Relaxed structures from a DFT study of these cases:
- a 2-atom Ti cluster on Rh(111)
- a single Ti adatom on Rh(111)
- a 3-atom Ti cluster on Rh(111)
- a 4-atom Ti cluster on Rh(111)
- a 5-atom Ti cluster on Rh(111)
- a 6-atom Ti cluster on Rh(111)

They can include metastable forms and reference structures, such as a clean host or a free molecule. Learned potentials proposed many of the starting structures, and made any amorphous part.

A slab (Rh64Ti6, net moment 2.1 μB), relaxed in PBEsol with the first 32 atoms held:
70
Lattice="10.692 0 0 5.346 9.2596 0 0 0 25.047" pbc="T T F"
Rh 1.336 0.772 1.996
Rh 4.01 0.772 1.996
Rh 6.682 0.772 1.996
Rh 9.356 0.772 1.996
Rh 2.673 3.087 1.996
Rh 5.346 3.087 1.996
Rh 8.019 3.087 1.996
Rh 10.692 3.087 1.996
Rh 4.01 5.401 1.996
Rh 6.682 5.401 1.996
Rh 9.356 5.401 1.996
Rh 12.028 5.401 1.996
Rh 5.346 7.716 1.996
Rh 8.019 7.716 1.996
Rh 10.692 7.716 1.996
Rh 13.365 7.716 1.996
Rh 2.673 1.543 4.178
Rh 5.346 1.543 4.178
Rh 8.019 1.543 4.178
Rh 10.692 1.543 4.178
Rh 4.01 3.858 4.178
Rh 6.682 3.858 4.178
Rh 9.356 3.858 4.178
Rh 12.028 3.858 4.178
Rh 5.346 6.173 4.178
Rh 8.019 6.173 4.178
Rh 10.692 6.173 4.178
Rh 13.365 6.173 4.178
Rh 6.682 8.488 4.178
Rh 9.356 8.488 4.178
Rh 12.028 8.488 4.178
Rh 14.702 8.488 4.178
Rh 0.002 0.001 6.332
Rh 5.343 0.006 6.333
Rh 9.348 2.323 6.322
Rh 12.033 2.325 6.319
Rh 2.677 4.624 6.333
Rh 5.343 4.621 6.35
Rh 8.021 4.631 6.344
Rh 10.699 4.642 6.32
Rh 6.686 6.933 6.322
Rh 9.369 6.945 6.32
Rh 12.021 6.94 6.316
Rh 14.695 6.938 6.31
Rh 8.03 9.258 6.318
Rh 13.356 9.257 6.31
Rh 4.02 2.321 6.351
Rh 6.673 2.317 6.35
Rh 1.322 0.764 8.498
Rh 9.37 0.779 8.484
Rh 10.678 3.028 8.512
Rh 8.024 3.094 8.511
Rh 6.691 5.402 8.511
Rh 5.359 7.725 8.483
Rh 7.96 7.734 8.508
Rh 13.432 7.755 8.476
Rh 3.942 0.787 8.611
Rh 6.768 0.81 8.604
Rh 2.654 3.021 8.609
Rh 5.352 3.09 8.589
Rh 9.326 5.384 8.612
Rh 12.063 5.389 8.56
Rh 4.084 5.454 8.603
Rh 10.7 7.753 8.559
Ti 5.369 0.512 10.316
Ti 3.125 4.394 10.315
Ti 10.694 4.497 10.39
Ti 9.241 7.02 10.389
Ti 12.227 7.062 10.378
Ti 10.968 6.35 12.364

A slab (Rh64Ti6, net moment 7.8 μB), relaxed in r2SCAN+rVV10 with the first 32 atoms held:
70
Lattice="10.7147 0 0 5.3573 9.2792 0 0 0 25.1" pbc="T T F"
Rh 1.339 0.774 2
Rh 4.019 0.774 2
Rh 6.696 0.774 2
Rh 9.376 0.774 2
Rh 2.679 3.093 2
Rh 5.357 3.093 2
Rh 8.036 3.093 2
Rh 10.715 3.093 2
Rh 4.019 5.412 2
Rh 6.696 5.412 2
Rh 9.376 5.412 2
Rh 12.054 5.412 2
Rh 5.357 7.732 2
Rh 8.036 7.732 2
Rh 10.715 7.732 2
Rh 13.393 7.732 2
Rh 2.679 1.546 4.187
Rh 5.357 1.546 4.187
Rh 8.036 1.546 4.187
Rh 10.715 1.546 4.187
Rh 4.019 3.866 4.187
Rh 6.696 3.866 4.187
Rh 9.376 3.866 4.187
Rh 12.054 3.866 4.187
Rh 5.357 6.186 4.187
Rh 8.036 6.186 4.187
Rh 10.715 6.186 4.187
Rh 13.393 6.186 4.187
Rh 6.696 8.506 4.187
Rh 9.376 8.506 4.187
Rh 12.054 8.506 4.187
Rh 14.733 8.506 4.187
Rh 0.002 0.001 6.348
Rh 5.351 0.007 6.347
Rh 9.355 2.33 6.337
Rh 12.053 2.33 6.326
Rh 2.682 4.63 6.347
Rh 10.721 4.654 6.336
Rh 6.696 6.936 6.337
Rh 9.391 6.957 6.335
Rh 12.047 6.955 6.323
Rh 14.726 6.951 6.31
Rh 8.044 9.273 6.326
Rh 13.383 9.277 6.31
Rh 4.025 2.323 6.391
Rh 6.682 2.322 6.374
Rh 5.352 4.626 6.374
Rh 8.037 4.64 6.365
Rh 1.321 0.763 8.525
Rh 9.394 0.785 8.51
Rh 10.696 3.029 8.531
Rh 8.033 3.11 8.543
Rh 6.71 5.401 8.543
Rh 5.377 7.743 8.51
Rh 7.971 7.748 8.531
Rh 13.485 7.785 8.485
Rh 3.94 0.765 8.639
Rh 6.793 0.805 8.607
Rh 2.633 3.029 8.642
Rh 12.112 5.411 8.59
Rh 4.094 5.479 8.606
Rh 10.741 7.784 8.59
Rh 9.352 5.399 8.651
Rh 5.355 3.091 8.786
Ti 5.4 0.816 10.331
Ti 3.404 4.272 10.332
Ti 10.83 4.502 10.384
Ti 9.313 7.128 10.385
Ti 12.304 7.107 10.377
Ti 11.045 6.373 12.502

A slab (Rh64Ti6, net moment 3.1 μB), relaxed in RPBE with the first 32 atoms held:
70
Lattice="10.9002 0 0 5.4501 9.4399 0 0 0 25.5347" pbc="T T F"
Rh 1.362 0.787 2.035
Rh 4.088 0.787 2.035
Rh 6.812 0.787 2.035
Rh 9.538 0.787 2.035
Rh 2.725 3.147 2.035
Rh 5.45 3.147 2.035
Rh 8.175 3.147 2.035
Rh 10.9 3.147 2.035
Rh 4.088 5.506 2.035
Rh 6.812 5.506 2.035
Rh 9.538 5.506 2.035
Rh 12.262 5.506 2.035
Rh 5.45 7.866 2.035
Rh 8.175 7.866 2.035
Rh 10.9 7.866 2.035
Rh 13.625 7.866 2.035
Rh 2.725 1.573 4.259
Rh 5.45 1.573 4.259
Rh 8.175 1.573 4.259
Rh 10.9 1.573 4.259
Rh 4.088 3.933 4.259
Rh 6.812 3.933 4.259
Rh 9.538 3.933 4.259
Rh 12.262 3.933 4.259
Rh 5.45 6.293 4.259
Rh 8.175 6.293 4.259
Rh 10.9 6.293 4.259
Rh 13.625 6.293 4.259
Rh 6.812 8.653 4.259
Rh 9.538 8.653 4.259
Rh 12.262 8.653 4.259
Rh 14.988 8.653 4.259
Rh 0.002 0.001 6.45
Rh 9.526 2.369 6.438
Rh 12.267 2.371 6.436
Rh 10.907 4.733 6.44
Rh 6.815 7.065 6.438
Rh 9.552 7.079 6.439
Rh 12.256 7.076 6.434
Rh 14.98 7.071 6.424
Rh 8.187 9.438 6.436
Rh 13.614 9.437 6.424
Rh 5.445 0.006 6.45
Rh 4.097 2.365 6.475
Rh 6.801 2.361 6.47
Rh 2.728 4.712 6.45
Rh 5.446 4.709 6.47
Rh 8.178 4.721 6.464
Rh 9.554 0.797 8.646
Rh 5.467 7.875 8.646
Rh 13.712 7.916 8.645
Rh 1.346 0.777 8.664
Rh 10.882 3.079 8.683
Rh 8.178 3.156 8.674
Rh 6.822 5.504 8.674
Rh 12.305 5.496 8.733
Rh 8.107 7.885 8.682
Rh 10.913 7.908 8.732
Rh 4.016 0.796 8.797
Rh 6.901 0.827 8.777
Rh 2.698 3.079 8.795
Rh 5.451 3.147 8.779
Rh 9.504 5.487 8.793
Rh 4.167 5.563 8.777
Ti 5.48 0.571 10.508
Ti 3.231 4.462 10.507
Ti 10.941 4.585 10.566
Ti 9.441 7.187 10.566
Ti 12.472 7.203 10.55
Ti 11.183 6.461 12.679
